Calculated properties

lone antimony atom on a free-standing one-layer 1T-HfSe$_{2}$ membrane with two Se vacancies, one in each face and as near each other as possible, at the relaxed adatom position; r2SCAN+rVV10; q$_{Bader}$(Sb): -1.05 e; r$_{min}$(Sb–Hf): 2.81 angstrom
an extra Sb atom in organosilicate glass (SiCOH) with CH2 as a quarter of its bridges, charge +3, mean over cells' lowest sites; DFT (r2SCAN) (remark: the glass is a bond-switching model); q$_{Bader}$(Sb): 1.82 e; N↑ − N↓: 0 Bohr magnetons